DFT results

According to PBEsol, Cr substituting for W at a ⟨100⟩ edge dislocation in W in Im-3m (Burgers vector ⟨100⟩, line along ⟨011⟩, glide plane (011), one defect per 8.9 Å of line) has a distance from Cr to its nearest atom (in the bulk) of 2.70 Å and a Löwdin charge of Cr (in the bulk) of 0.35 e.